Simulation summary

Calculations on Dy2Pt9Ge3 (C2/c) with r2SCAN meta-GGA yield a density of 16.31 g/cm³, an energy above competing phases of 12 meV/atom and a states at Fermi level of 0.33 per eV per atom. Calculations on a Zn-on-Al substitution (Zn_{Al}) in Al₂CS (I4̄2d, No. 122) with the study of a defect (r2SCAN, against HSE06's band edges) yield a defect's formation energy in mid-gap, under the growth that favours it of 1.92 eV. Calculations on PbZn₂₆O₂₇ (F4̄3m, No. 216) with r2SCAN meta-GGA yield an electronic permittivity by r2SCAN of 4.66. Calculations on Rb8Li8Mg7MoO16 (P1) with r2SCAN meta-GGA yield a shear modulus of 23 GPa and a Young's modulus of 61 GPa. Calculations on Tl₂Cu₂Hf₃Se₈ (C2/m, No. 12) with r2SCAN meta-GGA yield a density of 7.58 g/cm³, an energy above competing phases of -1 meV/atom and a cohesive energy of 4.54 eV/atom. Calculations on Hg₂Cd₂ZnSe₅ (C2, No. 5) with r2SCAN meta-GGA yield a theoretical band gap of 0.4 eV. With r2SCAN meta-GGA, we obtain for the (001) surface of lisiguangite (BiCuPtS₃) an ionization potential of 5.1 eV. Measurements on CuGaS2 (I-42d) find a density of 4.35 g/cm³ (chalcopyrite). Calculations on chalcopyrite copper gallium sulfide (I4̄2d, No. 122) with r2SCAN+rVV10 yield a density of 4.46 g/cm³, an energy above competing phases of -67 meV/atom and a cohesive energy of 4.04 eV/atom. Calculations on IrPS (P2₁3, No. 198) with r2SCAN meta-GGA yield an energy of formation of -0.9 eV per atom. With r2SCAN, against HSE06's band edges, we obtain for an Y-on-Hf substitution (Y_{Hf}) in tetragonal strontium hafnate (I4/mcm, No. 140) a defect's acceptor level, above the valence-band top of 0.94 eV and a defect's deepest level, from the nearer band edge of 0.94 eV. Calculations on MnNb₂Te₆ (C2/m, No. 12) with r2SCAN+rVV10 yield an exfoliation energy of 24.9 meV/Å². With r2SCAN+rVV10, we obtain for the (112̄0) surface of ScAlCO (P6₃mc, No. 186) a semilocal ionisation energy of 4.30 eV and a semilocal electron affinity of 2.80 eV.